formula	system	functional	pre-modification mean Bader charge of surface Al that becomes bonded to 1 added H [e]	mean Bader charge of surface Al bonded to 1 added H, after modification [e]	average initial length of the Al–N back bonds left unbroken by the modification, for surface Al atoms that bond to 1 added H [Å]	final mean length of surviving Al–N back bonds at surface Al coordinated by 1 added H [Å]
initially bare AlN(10-10), after adsorbing 2.2 H per nm²	0.93 nm² cell	r²SCAN+rVV10	2.43	2.45	1.810	1.908